Calculations on the gas-phase dissociation TaF5(SMe2)⁻ → TaF4(SMe2)⁻ (as loosely held pieces) + F with ωB97M-V//ωB97X-D3(BJ) (remark: not checked against measurements) yield a dissociation energy at 0 K of 5.44 eV. With r²SCAN+rVV10//rev-vdW-DF2, we obtain for AlH(CH3)I(a) → Al(CH3)I(a) + H(a) on Al3Sc(111)-Al/Sc (remark: the same calculation in rev-vdW-DF2 missed its lab check) an activation barrier from the adsorbed reactant of 0.02 eV and an energy of the transition state relative to the gas-phase reactant of -2.05 eV. With r²SCAN-D4/SMD//B3LYP-D4 with 12 explicit outer waters, we obtain for the aqueous half-reaction [MoO2F2(H2O)2] + H⁺ + e⁻ ⇌ [MoOF2(OH)(H2O)2] (remark: the method's mean absolute error on like measurements is 0.30 V) a standard reduction potential vs SHE of -0.04 V. With LAK on r²SCAN geometries, we obtain for gallium-doped 3C-SiC (F-43m) with [Ga_C] = 4.5×10²⁰ cm⁻³ (0.926% of that sublattice) (without spin-orbit coupling, periodic arrangement of neutral dopant atoms, undoped bulk r2SCAN cell dimensions) (remark: not checked against measurements) a calculated mean energy of the majority-spin Ga p level in the gap (above the valence band edge) of 0.85 eV, a calculated bottom of the majority-spin Ga p level in the gap (above the valence band edge) of 0.81 eV, a calculated top of the majority-spin Ga p level in the gap (above the valence band edge) of 0.90 eV, a filling of the majority-spin Ga p level in the gap of 100 % and a share on Ga of the majority-spin Ga p level in the gap of 29 %. Calculations on the band of the bend of OH bonded to Si (mixed with the antisymmetric Si-O stretch of OH bonded to Si; the 3rd highest in wavenumber of 4 such; one mode per cell) at the reacting site before the step O-H* + HfCl4 → O-HfCl3* + HCl on a-SiO2 (4.1 OH/nm²) (cell area 1.5 nm²) with r²SCAN+rVV10 (remark: such values missed their lab check in r2SCAN+rVV10; one small patch, and a learned potential made the glass) yield a harmonic wavenumber of 955 cm-1. With transition-state theory with Eckart tunneling on ωB97M-V//ωB97X-D3(BJ), we obtain for the gas-phase reaction WCl5 + Si(CH3)(OSiH3)3 → W(CH3)Cl4 + SiCl(OSiH3)3 (second reactant: a molecular model of a methyl; surface modeled: a low-k organosilicate) (remark: not checked against measurements; strong spin-orbit coupling is left out) a log10 of the rate constant in cm³ molecule⁻¹ s⁻¹ (100 °C, high-pressure limit) of -36.5, a log10 of the rate constant in cm³ molecule⁻¹ s⁻¹ (200 °C, high-pressure limit) of -32.2, a log10 of the rate constant in cm³ molecule⁻¹ s⁻¹ (300 °C, high-pressure limit) of -29.4 and a log10 of the rate constant in cm³ molecule⁻¹ s⁻¹ (400 °C, high-pressure limit) of -27.5. Calculations on the reaction C5H4N* + H2O → pyridine + OH* at a full inhibitor layer of pyridine (bound by pyridine → C5H4N* + ½ H2; 4.7 per nm²) on pristine Cu(111) (1.48 nm² supercell) with r²SCAN+rVV10 (remark: this method missed its lab check on layers' densities and losses; a higher saddle may lie on the way) yield an activation barrier (from the adsorbed state) of 1.02 eV and a transition-state energy (relative to the separated reactants) of 0.66 eV. With r²SCAN-D4/SMD//B3LYP-D4, we obtain for neutral B–O bond hydrolysis in B(OH)2–OB(OH)2 (B2O3 cluster model) in water (in neat water with 3 additional explicit waters, associative route) (remark: this method missed its lab check; the change with temperature is unreliable) a log10 of the Eyring rate per bond in s⁻¹ (80 °C, in pure water) of 5.1 and a log10 of the Eyring rate per bond in s⁻¹ (160 °C, in pure water) of 5.0. With DFT (PBEsol), we obtain for diffusion of the Ni vacancy in bulk NiAl (remark: the same calculation in r2SCAN missed its lab check) a migration barrier of 2.64 eV. With optB88-vdW//rev-vdW-DF2, we obtain for the reaction H2O* → OH* + H* on Mo(110) precovered with 8.0 O per nm² (1.12 nm² cell) (remark: not checked against measurements) a reaction energy (each species adsorbed separately) of -0.82 eV. Calculations on Bi on Si's site next to interstitial N in diamond cubic Si (Fd-3m) (charge +1, Cs symmetry, atom: the defect's N, with 3 Si as neighbours) with DFT (r2SCAN) yield an on-site force constant (stiffest axis, with all other atoms held) of 36.8 eV/Å², an on-site force constant (middle axis, with all other atoms held) of 22.8 eV/Å² and an on-site force constant (softest axis, with all other atoms held) of 3.27 eV/Å². Calculations on one H2 molecule in organosilicate glass (SiCOH) in porous form (methyl:Si = 2:3, cell formula Si27C18O45H54) (diffusion bottleneck in a single cell, its center 2.56 Å from the closest atom of the guest-free glass, closest contact d(H···H) = 2.64 Å) with PBE0-D3(BJ) on r²SCAN+rVV10 geometries (remark: not checked against measurements; the glass is a bond-switching model) yield a barrier to permeation (highest point of the easiest path through the glass, relative to the free gas) of -0.08 eV and a barrier to diffusion (highest point of the easiest path through the glass, relative to the lowest site) of 0.03 eV. With transition-state theory on r²SCAN+rVV10, we obtain for the reaction N-H* + AsH3 → N-AsH2* + H2 on amorphous Si2N2O (1.7 NH2/nm², 3.4 OH/nm², 3.4 NH/nm²) (in-plane cell area 1.18 nm², pressure of the gas 10 Pa) (remark: this method missed its lab check on sticking probabilities; its edge-sharing tetrahedra may be unusually reactive; one patch of a glass that a learned potential made; the slab has a lower form; with estimated vibrations) a log10 of the net rate per site in s⁻¹, ignoring competing reactions (150 °C) of -23.0, a log10 of the net rate per site in s⁻¹, ignoring competing reactions (250 °C) of -18.5, a log10 of the net rate per site in s⁻¹, ignoring competing reactions (350 °C) of -15.3 and a log10 of the net rate per site in s⁻¹, ignoring competing reactions (450 °C) of -13.1. Calculations on near-surface diffusion of H deeper into Ni/Si-terminated NiSi(010) (axes b < a < c, 1.7 H atoms/nm², from its most stable site up to 2.15 Å deep to that 2.15 to 4.3 Å deep) with rev-vdW-DF2 (remark: not checked against measurements) yield an overall barrier (without zero-point energy) of 0.35 eV, a zero-point correction to the barrier of -0.06 eV and a rate prefactor (300 °C) of 1.3e+13 s⁻¹. With DFT (r2SCAN), we obtain for an O atom (bonded to 4 In; 2.84 Å from the defect) at interstitial H (charge -1; as a hydroxyl; nearest metals In at 2.6 Å, In at 2.7 Å, In at 2.8 Å, In at 2.8 Å and In at 3.1 Å) in amorphous-phase In2O3 (remark: such values missed their lab check; a learned potential made the glass; it may ionize in a larger cell; metals trap two of the electrons, and in HSE06 such forms are almost never as stable as charge +1; includes a lasting rearrangement of the glass; the sign means little, as η is near 1) a quadrupole coupling C_Q of ¹⁷O of -2.05 MHz and a field-gradient asymmetry η of 0.93. With DD-RSH-CAM, we obtain for the Mg interstitial in α-quartz GeO2 (P3_121, trigonal) (remark: a lower state may be missing; the host's gap may be too wide; this method missed its lab check) a transition level above valence band (+2/0) of 5.98 eV and a transition level below conduction band (+2/0) of 2.69 eV. Calculations on the ligand dissociation Al(N(CH3)2)2Cl(ad) → Al(N(CH3)2)Cl(ad) + N(CH3)2(ad) on Al3Ti(110) (Al-terminated) with optB88-vdW//rev-vdW-DF2 (remark: this method puts whole depositions too far uphill) yield a reaction energy (each species adsorbed separately) of 0.07 eV. With LC-ωPBE-D3(BJ)/SMD//B3LYP-D4 with no outer waters, we obtain for [Ba(H2O)9]²⁺ + C5H7O2⁻ = [Ba(C5H7O2)(H2O)7]⁺ + 2 H2O (aqueous) (ligand, in any protonation state: acetylacetonate) (remark: the same calculation in ωB97M-V/SMD missed its lab check; the method's mean absolute error on like measurements is 8.8 log units) a log10 of the binding constant at 25 °C of 5.8. With ωB97M-V//ωB97X-D3(BJ), we obtain for gaseous C6H4Cl (SMILES Clc1cc[c]cc1) (remark: not checked against measurements) an adiabatic electron affinity of 1.46 eV. With r²SCAN+rVV10, we obtain for perovskite SrSnO3 ((111) film at -2% biaxial strain, space group P21/c) (remark: not checked against measurements) a strain energy relative to the stress-free cell of 53.6 meV per formula unit and a mean in-plane stress (positive if tensile) of -6.7 GPa. Calculations on a Ti dopant on a Zn site in ZnTe with hybrid DFT (HSE06) (remark: spin-orbit coupling matters here, and is left out; less sure for a partly filled d or f shell; this method missed its lab check) yield a transition level above valence band (+1/0) of 0.65 eV and a transition level below conduction band (+1/0) of 1.68 eV. With CCSD(T)//PBE0-D3(BJ), we obtain for the gas-phase reaction In(OEt)3 + NH3 → In(NH2)(OEt)2 + EtOH (remark: not checked against measurements; the saddle lies below the separated products; the reactants first form a complex; the barrier from the reactants' complex may be much higher) an activation enthalpy at 298 K (one step, from separated reactants) of -39.2 kJ/mol. Calculations on the gas-phase dissociative electron attachment e⁻ + Nb(NMe2) → Nb + NMe2⁻ with CCSD(T)//ωB97X-D3(BJ) (remark: not checked against measurements) yield a thermochemical threshold energy at 0 K of 3.06 eV. With harmonic transition-state theory on r²SCAN+rVV10//rev-vdW-DF2, we obtain for *Al(Me-amd)I → *AlI + *Me-amd on RhAl(110) (Al/Rh termination) (Me-amd: N,N'-dimethylacetamidinate) (remark: the same calculation in rev-vdW-DF2 missed its lab check on barriers; DFT didn't follow the whole path) a log10 of the backward rate constant in s⁻¹ (300 °C, per site at unit coverages) of 10.9. With DFT (r2SCAN), we obtain for an In atom (bonded to 5 O at 2.01 to 2.23 Å) in a-In–Ga–Zn–O with cation ratio In:Ga:Zn = 10:1:1 (pristine, quenched model 3) (remark: such values missed their lab check, which had only other elements; a learned potential made the glass; the sign means little, as η is near 1) a quadrupole coupling C_Q of ¹¹⁵In of 161 MHz and a field-gradient asymmetry η of 0.96. With r²SCAN on r²SCAN+rVV10 geometries, we obtain for a surface Co atom (bonded to 2 H and 7 Si; 0.3 Å below the adsorbate-free surface's top heavy atom) beside reacted H2 (split into 2 × H (on Co and Si)) on CoSi2(111) (bare, Si-Co-Si termination) (surface concentration Γ = 0.91 nm⁻²) (remark: other products may be lower) a Bader charge of Co (ground state) of -0.63 e and a Bader charge of Co (with the core hole, counting its charge) of -0.45 e. With r²SCAN+rVV10, we obtain for adsorbed CHF3 on hydroxylated alpha-Al2O3(0001), 15.3 bridging OH/nm² (adsorbed as the whole molecule, 0.73 per square nanometre) a net Bader charge on the adsorbate of -0.03 e and a vacuum level shift on adsorption of 0.49 eV. Calculations on Pca21-phase HfO2 doped with 6.25% Gd and 3.12% Ce (cation-site basis) and containing 1.56% compensating O vacancies (O-site basis) (unstressed, one Hf29Gd2CeO63 special quasi-random structure, single-domain, long axis labelled 1, positive 3 along the polarization relative to the fluorite parent phase) with r²SCAN+rVV10 yield a clamped-ion piezoelectric constant e33 of 0.56 C/m², an internal-strain part of the piezoelectric constant e33 of -1.92 C/m² and a clamped-ion elastic constant C33 of 436 GPa. Calculations on polar orthorhombic (Pca21) HfO2 with Ba on 3.12% of the cation sites and compensating vacancies on 1.56% of the O sites ((111) thin film, 0% epitaxial strain, one Hf31BaO63 SQS supercell, lowest unconstrained path found for ferroelectric switching of 32 f.u.) with DFT (r2SCAN) (remark: not checked against measurements) yield a switching barrier of 50.5 meV per formula unit. Calculations on the gas-phase dissociation SbCl2(OEt) → SbCl(OEt) + Cl with ωB97M-V//ωB97X-D3(BJ) (remark: not checked against measurements) yield a bond dissociation energy at 0 K of 3.55 eV. With HISS, we obtain for N on C's site next to interstitial H in 4H-SiC (P63mc) (on the quasi-cubic site of C, net spin 0 μB at charge +2 and 1 μB at charge +1) (remark: it has rearranged away from the named sites; one charge is never the lowest (negative U); the pair isn't bound at some charges; one vibration describes it poorly; such barriers missed their lab check, and real ones can be far lower) a classical capture barrier from the configuration-coordinate curves (hole capture at charge +1) of 0.14 eV. With r²SCAN+rVV10, we obtain for 1H-WS2 monolayer, free-standing, with one top-side S point vacancy and one Sn atom (at the first-order saddle point of the penetration path) a deformation energy of the sheet of 8.29 eV.